{"compound": "TaMnCrS6", "space_group": "Cm", "method": "r2SCAN meta-GGA", "largest single-site spin moment (m_max) [μ_B]": 3.160}